Computed values

Crystal  Space group  Case  Functional  Result
CsLaNb2O7  P4/mmm  -1% uniaxial strain along [100]  HSE06@PBE  computed E_gap 3.49 eV
HfTiS4  P-4m2, tetragonal  -  vdW-DF  volume 20.4 Å3/atom